{"formula": "Co4MoNb5", "sg": "P4/mmm, #123", "xc": "MACE-MPA-0 (machine-learned potential)", "elastic constant C44 [GPa]": 35.73, "Poisson's ratio (Hill average)": 0.409, "longitudinal speed of sound in a polycrystal [km/s]": 5.341, "transverse speed of sound in a polycrystal [km/s]": 2.092, "elastic Debye temperature [K]": 286.8}
{"formula": "Mg3Zn3Se4Te2", "sg": "P3m1", "xc": "PET-OMAD-S (machine-learned potential)", "elastic constant C44 [GPa]": 12.76, "Poisson's ratio (Hill average)": 0.346, "longitudinal speed of sound in a polycrystal [km/s]": 3.986, "transverse speed of sound in a polycrystal [km/s]": 1.935, "elastic Debye temperature [K]": 217.8}